{"compound": "gaseous Sn(iPr)(NMe2)2", "system": "name: bis(dimethylamido)(isopropyl)tin", "method": "binary-encounter-Bethe (BEB) theory on Hartree-Fock orbitals with an ωB97M-V threshold", "remark": "not checked against measurements", "peak total electron-impact ionization cross section [Å²]": 27.7, "electron energy at the peak of the ionization cross section [eV]": 72}
{"compound": "ZnO (wurtzite), Cd content 41.7% of cation sites", "system": "stress-free, one quasi-random Zn28Cd20O48 cell, lowest unconstrained path found for polarization reversal in 48 formula units", "method": "DFT-LDA", "remark": "not checked against measurements", "switching barrier [meV per formula unit]": 53.5}
{"compound": "Ru", "space_group": "P6_3/mmc", "system": "Zr on Ru's site at the basal ⟨a⟩ edge dislocation, Burgers vector 1/3⟨11-20⟩, line along ⟨1-100⟩, glide plane (0001), one defect per 9.3 Å of line", "method": "r²SCAN on PBEsol geometries", "remark": "this method missed its lab check in other metals", "binding energy to the dislocation (positive if they attract) [eV]": 2.20}
{"compound": "adsorbate-free Mo(110) surface", "system": "ordered monolayer of the alcohol C12H26O (R-OH → RO* + ½ H2, R = dodecyl)", "method": "BEEF-vdW on rev-vdW-DF2 geometries", "remark": "this kind of calculation missed its lab check", "packing density with the lowest energy per molecule (out of 3.58, 4.09 and 4.77) [molecules/nm²]": 3.58}
{"compound": "gaseous InH3(PH3)", "system": "name: trihydrido(phosphine)indium", "method": "ωB97M-V//ωB97X-D3(BJ)", "change in the cation's energy on relaxing from the neutral's geometry (the cation is in loosely held pieces) [eV]": -2.48}
{"compound": "amorphous-phase In2O3", "system": "In atom (bonded to 6 O; 2.71 Å from the defect) at interstitial H (charge +1; as a hydroxyl; nearest metals In at 2.7 Å, In at 2.7 Å, In at 2.8 Å, In at 3.1 Å and In at 3.3 Å)", "method": "HSE06 on r²SCAN geometries", "remark": "such values missed their lab check, which had only other elements; a learned potential made the glass; includes a lasting rearrangement of the glass", "quadrupole coupling C_Q of ¹¹⁵In [MHz]": -126}
{"compound": "Cu2TlSe2", "space_group": "I4/mmm", "system": "r2SCAN structure", "method": "r²SCAN with spin–orbit coupling", "ballistic conductance per area (across the (001) plane) [×10¹⁵ S/m²]": 0.163, "ballistic conductance per area (across the (100) plane) [×10¹⁵ S/m²]": 0.391, "ballistic conductance per area (across the (110) plane) [×10¹⁵ S/m²]": 0.389, "ballistic conductance per area (across the (101) plane) [×10¹⁵ S/m²]": 0.380, "ballistic conductance per area (across the (111) plane) [×10¹⁵ S/m²]": 0.385}
{"compound": "Ta", "space_group": "Im-3m", "system": "free-standing 3.98 nm thick (110) film, 17 atomic layers, 300 K, current along [1-1-1], by projection on atomic spheres", "method": "r2SCAN meta-GGA", "share of the ballistic conductance (layer 7 from the top) [%]": 6.2, "share of the ballistic conductance (layer 8 from the top) [%]": 6.2, "share of the ballistic conductance (layer 9 from the top) [%]": 6.1}
{"compound": "Al10V", "space_group": "Fd-3m", "method": "r²SCAN+rVV10//rev-vdW-DF2", "harmonic enthalpy of formation at 298 K [eV/atom]": -0.092}
{"compound": "AlAs", "system": "Si at an interstitial site, charge +2, no free-carrier scattering", "method": "HSE06 (partly with r²SCAN force constants) + T-matrix and Boltzmann transport", "remark": "the same calculation in r2SCAN missed its lab check on dopants that give free carriers; the defect's scattering is probably a little low", "lattice thermal conductivity at 300 K (1e17 defects/cm³) [W/(m K)]": 99.3, "lattice thermal conductivity at 300 K (1e18 defects/cm³) [W/(m K)]": 93.4, "lattice thermal conductivity at 300 K (1e19 defects/cm³) [W/(m K)]": 67.8, "lattice thermal conductivity at 300 K (1e20 defects/cm³) [W/(m K)]": 28.0, "lattice thermal conductivity at 300 K (1e21 defects/cm³) [W/(m K)]": 9.94}
{"compound": "fragmentation of gaseous SiH(OH)2 into SiH(OH) and OH⁻ upon electron capture", "method": "CCSD(T)//ωB97X-D3(BJ)", "remark": "not checked against measurements", "thermochemical threshold energy at 0 K [eV]": 2.14}
{"compound": "gas-phase reaction V(NtBu)(NEt2)3 → V(NtBu)(NEt2)2 + NEt2", "method": "a collision-limit estimate on ωB97M-V//PBE0-D3(BJ)", "remark": "not checked against measurements", "log10 of an upper bound on the high-pressure rate constant in s⁻¹ (200 °C)": -7.5, "log10 of an upper bound on the high-pressure rate constant in s⁻¹ (300 °C)": -2.4, "log10 of an upper bound on the high-pressure rate constant in s⁻¹ (400 °C)": 1.1}